* clean Si(001)-2×1 with one C atom just underneath the site, reaction SiH4(g) → SiH3* + H* (dissociative adsorption) at the two atoms of one dimer (bare Si and bare Si), in-plane supercell area 2.36 nm²: HSE06-D3(BJ)//r²SCAN+rVV10 (remark: not checked against measurements) adsorption energy before reaction (negative if bound) -0.49 eV, reaction energy ΔE, separated reactants → product -2.56 eV
* bare Cu2O(111), ordered monolayer of the amine C12H27N (R-NH2 → RNH2*, R = dodecyl), 4.84 molecules per nm², 3 per cell: r²SCAN+rVV10 on rev-vdW-DF2 geometries (remark: this kind of calculation missed its lab check; such changes were mostly too negative; a non-stoichiometric surface may be more stable; not every molecule is bonded to the surface; includes a rearrangement of the surface) surface-dipole contribution to the work function change on coating (vacuum-level step, no band bending) -2.44 eV
* TiSi2 (Fddd), randomly placed P atoms on Si sites, 6.2 per 100 lattice sites, or 9% of the Si sites, atoms at rest, averaged over directions: r²SCAN + Kubo-Greenwood on PBEsol geometries (remark: not checked against measurements; the extrapolation to zero broadening is over 20% unsure) residual resistivity ρ<sub>0</sub> 10.1 μΩ-cm, ρ<sub>res</sub>/c (c = defect concentration) 1.6 μΩ cm per % of sites
* bare monoclinic HfO2(-111), O atom (bonded to H and C, and to Hf of the surface; donating an H bond to O) of intact adsorbed EtOH, coverage 0.76 per nm²: HSE06 ΔSCF on r²SCAN+rVV10 geometries (remark: not checked against measurements) core-level O 1s binding-energy shift (relative to O bonded to H and C in gaseous EtOH) -1.02 eV
* Ir(cod)Cp adsorbed on Ir(211), cod: 1,5-cyclooctadiene: r²SCAN+rVV10//rev-vdW-DF2 (remark: the same calculation in rev-vdW-DF2 missed its lab check) formation energy (against Ir(cod)Cp(g)) -2.62 eV, E<sub>f</sub> [reference phases: Ir(s), CH<sub>4</sub>(g), H<sub>2</sub>(g)] 13.43 eV
* WC (P-6m2, #187), Cu atom occupying a C lattice site: r²SCAN net Bader charge of copper -0.48 e, local magnetic moment on Cu 0.0 μB, defect relaxation volume 9.2 Å^3, minimum Cu-W distance 2.32 Å, minimum Cu-C distance 2.85 Å
* adsorbed C<sub>2</sub>H<sub>4</sub> on β-phase Mo<sub>2</sub>N(001) with a mixed Mo–N termination: rev-vdW-DF2 ΔZPVE on adsorption -0.06 eV, Bader charge on the adsorbate (net) -0.73 e, adsorbate-induced work function change, one adsorbate per 1.08 nm² -0.22 eV, highest harmonic vibrational frequency of the adsorbate 2803 cm⁻¹
* an extra Al atom in fluorosilicate glass (SiOF) with 7% F, charge +1, mean over cells' lowest sites: r²SCAN (remark: this method missed its lab check; the glass is a bond-switching model) nearest-neighbor distance of Al 1.67 Å
* MoHCp adsorbed on Si-terminated Mo3Si(110): optB88-vdW//rev-vdW-DF2 (remark: the same calculation in rev-vdW-DF2 missed its lab check) E<sub>f</sub> [reference phases: Mo(s), CH<sub>4</sub>(g), H<sub>2</sub>(g)] 4.05 eV
* Pd2Sb (Cmc21), r2SCAN structure, axes a < c < b: PBEsol + Boltzmann transport with a constant mean free path (remark: not checked against measurements) orbital magnetoresistance with the field perpendicular to the current (three-axis average, field × mean free path = 100 T nm) 2.6 %, orbital magnetoresistance with the field perpendicular to the current (three-axis average, field × mean free path = 1000 T nm) 86 %, three-axis-averaged longitudinal orbital magnetoresistance at Bλ = 100 T·nm 1.0 %, three-axis-averaged longitudinal orbital magnetoresistance at Bλ = 1000 T·nm 20 %
* gas-phase reaction Al(CH2CHCH2)(N(CH3)2)2 → Al(N(CH3)2) + CH3N(CH3)CH2CHCH2: ωB97M(2)//PBE0-D3(BJ) (remark: not checked against measurements) molar reaction enthalpy at 298 K 204.4 kJ mol⁻¹
* reactant complex of the gas-phase reaction Hf(CH3O)3Cp + Si(NH2)4 → Hf(NHSi(NH2)3)(CH3O)3 + CpH, singlet; second reactant: a molecular model of an amino group; surface modeled: silicon nitride: ωB97X-D3(BJ) Hf–C distance (bond broken in the reaction) 2.52 Å, MBO of the Hf–C bond that breaks in the reaction 1.56, H–N distance (bond broken in the reaction) 1.01 Å, MBO of the H–N bond that breaks in the reaction 0.91, hafnium–nitrogen distance for the bond that the reaction forms 2.43 Å, MBO(Hf–N) for the bond formed during the reaction 0.39
* Si (Fd-3m, #227), (111) CTB, p = 2×10²⁰ cm⁻³: PBEsol on r²SCAN geometries (remark: not checked against measurements) planar fault energy 5.7 mJ/m²
* clean (111) surface of copper, reaction RuCp2 → C10H9Ru* + H* (by C-H scission; RuCp2 = bis(cyclopentadienyl)ruthenium) at a full inhibitor layer of 3-hexyne (bound by hexyne → C6H9* + ½ H2; 2.7 per nm²), in-plane cell area 1.48 nm²: r²SCAN+rVV10 (remark: an unconfirmed saddle; the inhibitors move aside, over an unknown barrier) C–H distance of the forming or breaking bond in the activated complex 1.75 Å, H–Cu distance of the forming or breaking bond in the activated complex 1.55 Å, C–Cu distance of the forming or breaking bond in the activated complex 2.07 Å
* ZrO<sub>2</sub> (polar orthorhombic, No. 29) doped with Nb on 12.5% of cation sites and N on 6.25% of anion sites, zero stress, single Zr<sub>28</sub>Nb<sub>4</sub>O<sub>60</sub>N<sub>4</sub> SQS, homogeneous polarization switching via Pbcm, O ions crossing the cation planes: r²SCAN+rVV10 (remark: not checked against measurements) ferroelectric switching barrier 113.1 meV per formula unit, energy difference between the reversed and initial states at fixed dopant positions 6.1 meV per formula unit, half the switched polarization along c 66.0 μC cm⁻²
* gaseous SiF2Cl2, name: dichlorodifluorosilane: r²SCAN-D4//ωB97X-D3(BJ) adiabatic IE 11.67 eV
* SiHF<sub>3</sub> adsorbate on NbSi<sub>2</sub>(10-12), Si-terminated: rev-vdW-DF2 (remark: some starts fell apart, so it may be short-lived) maximum F-Si bond length within the adsorbate 1.59 Å, Si–H bond length in the adsorbate 1.47 Å
* amorphous SiC:H dielectric whose H atomic fraction is 42% (represented by Si<sub>40</sub>C<sub>44</sub>H<sub>60</sub>), reaction Si-Si + H2O → Si-OH + H-Si of one molecule with one Si-Si bond, arithmetic mean across 3 typical bonds: PBE0-D3(BJ) on r²SCAN+rVV10 geometries (remark: the same calculation in r2SCAN+rVV10 missed its lab check on reaction energies; the glass is a bond-switching model; many such bonds gave no path) overall reaction energy from the free gas molecule and guest-free glass to the product (negative if downhill) 0.15 eV
* gas-phase dissociation Ir(hfac)(C2H4)2⁻ → Ir(C2H4)2⁻ + hfac, hfac: hexafluoroacetylacetonato: ωB97M-V//ωB97X-D3(BJ) (remark: not checked against measurements) dissociation energy at 0 K 5.16 eV
* adsorbed BH<sub>2</sub>Cl on Rh(111): RPBE//rev-vdW-DF2 (remark: the same calculation in rev-vdW-DF2 missed its lab check; some starts fell apart, so it may be short-lived) chemisorption or physisorption energy (negative if bound) -1.44 eV, formation energy relative to BH<sub>3</sub>(g), HCl(g) and H<sub>2</sub>(g) -2.32 eV
* amorphous In-Ga-Zn oxide (In:Ga:Zn = 2:1:2), Ga atom (bonded to 4 O; to 5 O without the defect; 2.43 Å from the defect) at an O vacancy holding one H (charge +1; as H on metal; the missing O was bonded to 2 In, 1 Ga and 1 Zn; nearest metals Zn at 1.9 Å, In at 2.2 Å, Ga at 2.4 Å, In at 2.6 Å and Zn at 3.1 Å): HSE06 on r²SCAN geometries (remark: such values missed their lab check; a learned potential made the glass) ⁷¹Ga quadrupolar coupling constant C_Q -26.1 MHz
* N(CH<sub>3</sub>)<sub>2</sub> overlayer on Al<sub>3</sub>Sc(111) with both Al and Sc exposed, slab cell with a surface area of 1.16 nm²: rev-vdW-DF2 (remark: not checked against measurements) adlayer formation energy per adsorbate at 0.9 nm⁻², from CH<sub>4</sub>(g), NH<sub>3</sub>(g) and H<sub>2</sub>(g) 1.10 eV, adlayer formation energy per adsorbate at 1.7 nm⁻², from CH<sub>4</sub>(g), NH<sub>3</sub>(g) and H<sub>2</sub>(g) 1.07 eV, adlayer formation energy per adsorbate at 2.6 nm⁻², from CH<sub>4</sub>(g), NH<sub>3</sub>(g) and H<sub>2</sub>(g) 1.09 eV, adlayer formation energy per adsorbate at 3.4 nm⁻², from CH<sub>4</sub>(g), NH<sub>3</sub>(g) and H<sub>2</sub>(g) 1.09 eV, adlayer formation energy per adsorbate at 4.3 nm⁻², from CH<sub>4</sub>(g), NH<sub>3</sub>(g) and H<sub>2</sub>(g) 1.25 eV, adlayer formation energy per adsorbate at 5.2 nm⁻², from CH<sub>4</sub>(g), NH<sub>3</sub>(g) and H<sub>2</sub>(g) 1.32 eV
* amorphous In-Ga-Zn-O (In:Ga:Zn = 3:1:1), O atom (bonded to 2 In and 1 Ga; 3.26 Å from the defect) at an O vacancy holding one H (charge -1; as H on metal; the missing O was bonded to 2 In and 1 Zn; nearest metals Ga at 1.1 Å, Zn at 1.8 Å, Zn at 2.0 Å, In at 3.3 Å and Zn at 3.4 Å): LAK on r²SCAN geometries (remark: such values missed their lab check; a learned potential made the glass; it may ionize in a larger cell; metals trap two of the electrons, and in HSE06 such forms are almost never as stable as charge +1) C_Q(¹⁷O) -3.49 MHz
* R-type WSe<sub>2</sub> homobilayer with AbA AbA stacking, under -4% biaxial strain, stacking listed bottom to top, anions in uppercase: rev-vdW-DF2 (remark: not checked against measurements; sensitive to the choice of valence shells) E − E(AbA BcB) 62.52 meV per unit cell, interlayer spacing d (between the facing atomic planes) 3.793 Å